Simulation summary

According to r2SCAN, aluminate sodalite Sr4Al6O12Se has an electric field gradient (EFG) Vzz at selenium nuclei of 0.00 ×10²¹ V/m².
At the r2SCAN level, PrCo2Ga (P2/m) shows a Ga 4p orbital occupancy per atom of 2.5 and a centre of gravity of the occupied Ga 4p states with respect to the Fermi energy of -3.00 eV.
According to r2SCAN+rVV10, solid ethanol (C2H6O) (Pc, No. 7) has a m*_DOS (electrons) of 4.5 m₀, an effective conduction band density of states (300 K) of 2.4e+20 per cm³, an E_CB2 − E_CB1 of 0.22 eV, a mh of 7.5 m₀, a hole density-of-states effective mass of 9.1 m₀ and a valence-band effective DOS at 300 K of 6.9e+20 per cm³.
According to r2SCAN, CuInZrTe2S (Cmcm, No. 63) has an absolute value of eQV_zz/h at the indium nucleus of 92.5 MHz, a highest-frequency In NQR line of 15.3 MHz, an electric field gradient (EFG) Vzz at zirconium nuclei of -2.78 ×10²¹ V/m², an asymmetry parameter of the electric field gradient at Zr of 0.35, an absolute value of eQV_zz/h at the zirconium nucleus of 11.8 MHz and a highest-frequency Zr NQR line of 3.47 MHz.
According to r2SCAN, NbV3Ga2 (C2/m, No. 12) has a Nb 4d orbital occupancy per atom of 4.4, a centre of gravity of the occupied Nb 4d states with respect to the Fermi energy of -2.08 eV, a V 3d orbital occupancy per atom of 3.9, a centre of gravity of the occupied V 3d states with respect to the Fermi energy of -1.45 eV, a Ga 4s orbital occupancy per atom of 1.1 and a centre of gravity of the occupied Ga 4s states with respect to the Fermi energy of -7.13 eV.
According to HSE06, Ag3SbSe4 (Pmn21, No. 31) has a computed lowest direct bandgap of 0.88 eV, a computed electronic band gap Eg with SOC included of 0.84 eV and a computed direct band gap with SOC of 0.84 eV.
At the r2SCAN level, SrRh3BAs (Cmcm, No. 63) shows an electric field gradient (EFG) Vzz at strontium nuclei of 3.66 ×10²¹ V/m², an asymmetry parameter of the electric field gradient at Sr of 0.13, an absolute value of eQV_zz/h at the strontium nucleus of 27.0 MHz, a highest-frequency Sr NQR line of 4.50 MHz, an electric field gradient (EFG) Vzz at boron nuclei of 0.33 ×10²¹ V/m² and an asymmetry parameter of the electric field gradient at B of 0.38.
At the r2SCAN level, Zn5Ga6 (C2/m) shows a worst-axis ρ0λ of 17.9 ×10⁻¹⁶ Ω m².
At the r2SCAN level, RhSn (Pnma) (remark: metallic, and in good metals electrons carry most of the heat) shows a B/G ratio of 2.67, a longitudinal elastic wave velocity (vl) of 4.46 km/s, a transverse speed of sound of 2.23 km/s, a vm of 2.50 km/s, a ΘD of 280 K and a lower limit of lattice thermal conductivity of 0.70 W/m-K.
According to r2SCAN+U, Li2Cr3WO8 (Cc) has a saturation magnetization of 0.33 T.
According to r2SCAN, AcPd4Al (Cmmm) has an actinium 6d density of states at the Fermi energy per eV per actinium atom of 0.29, an actinium 5f density of states at the Fermi energy per eV per actinium atom of 0.062, a palladium 4d density of states at the Fermi energy per eV per palladium atom of 0.11 and an aluminum 3p density of states at the Fermi energy per eV per aluminum atom of 0.36.
At the r2SCAN+rVV10 level, Cr2TaTe6 (C2/m, No. 12) shows a computed energy gap of 0.00 eV.